First-principles data

r²SCAN run on Cd2HfO4 (cadmium hafnium oxide) (C2/m), under biaxial strain of +1.5% in the (001) plane finished: energy relative to the unstrained cell = 2.601 meV/atom, mean in-plane stress, positive in tension = 1.988 GPa
PBEsol run on ScNbMn2 (P4/mmm) (remark: without LO-TO splitting) finished: highest zone-center phonon = 257 cm-1
PBEsol on HSE06 bands + SOC run on RbLiMgS2 (rubidium lithium magnesium sulfide) (I-4m2) (remark: doubtful: the result may have an error that comes from the set-up or the analysis) finished: electron mobility at 300 K (mean over directions) = 86.55 cm²/(V s), electron mobility at 300 K (in the basal plane) = 95.62 cm²/(V s), electron mobility at 300 K (along c) = 68.41 cm²/(V s)
vdW-DF run on Cs2Ag2SeTe (P4mm) finished: lowest optical phonon at the zone centre (negative if imaginary) = 34.19 cm⁻¹
vdW-DF3-opt2 run on ScAu2NiB (scandium gold nickel boride) (P4/mmm) finished: volume = 15 Å³/atom
PBEsol run on CePt5 (P6/mmm) finished: magnetic moment = 0.1 μB/atom
PBEsol run on Pr2Fe3CuB4 (praseodymium iron copper boride) (C222) finished: volume = 12 Å³/atom
PBEsol run on Ir3Zn intermetallic (Pmmm) finished: volume = 14 Å³/atom
PBEsol run on Ca3SnTe4 (Pm-3m) finished: density = 4.959 g/cm³, mean distance to the nearest neighbour = 3.154 Å, lattice constant a = 6.307 Å, mean distance from Sn to its 6 nearest neighbours = 3.154 Å, mean distance from Ca to its 6 nearest neighbours = 3.154 Å
HSE06 run on Sc4NO3 (Pm-3m) finished: lowest optical phonon at the zone centre (negative if imaginary) = 225.7 cm⁻¹
PBEsol run on SrVF6 (strontium vanadium fluoride) (R-3m), under biaxial strain of +1% in the (11-20) plane (remark: without LO-TO splitting) finished: highest zone-center phonon = 618 cm-1
HSE06 run on CaMnF6 (calcium manganese fluoride) (R-3) (remark: doubtful: two programs disagree under PBEsol) finished: lowest optical phonon at the zone centre (negative if imaginary) = 56.43 cm⁻¹